DFT results

Crystal & Symmetry & System & Functional & Remark & Result \\
\hline
Ba₂BiAlS₅ & Cmc2₁ & - & r2SCAN and r2SCAN+rVV10 & signs depend on the cell's orientation & ions' part of the Pockels coefficient (r51) -4.28 pm/V; ions' part of the Pockels coefficient (r23) -2.00 pm/V; ions' part of the Pockels coefficient (r33) -0.87 pm/V; ions' part of the Pockels coefficient (r13) -0.77 pm/V; ions' part of the Pockels coefficient (r42) -0.09 pm/V \\
KUSi₂O₇ & P4/mbm & - & r2SCAN+U & without LO-TO splitting & highest zone-center phonon 1172 cm⁻¹ \\
Zr₆O₁₁ & Pmm2 & - & r²SCAN & - & isochoric specific heat at 298 K 0.450 J/(g K) \\
NaSbP2S6 & P21 & electrons & HSE06 with spin–orbit coupling & - & Seebeck coefficient at 300 K (doping 1e+18 per cm³) -597 μV/K; Seebeck coefficient at 300 K (doping 1e+19 per cm³) -399 μV/K; Seebeck coefficient at 300 K (doping 1e+20 per cm³) -211 μV/K; Seebeck coefficient at 300 K (doping 1e+21 per cm³) -63 μV/K \\